Calculated properties

crystal; space group; functional; magnetic moment [μ_B/atom]
PdGe2Te2Se2; R-3m, no. 166; r2SCAN meta-GGA; 0.00
UAu2Pb; P4/mmm, no. 123; r2SCAN meta-GGA; 0.00
BaAuIn; Pnma, no. 62; r2SCAN meta-GGA; 0.00
Ac3Mg3Ni2Ag; P-62m, no. 189; r2SCAN meta-GGA; 0.00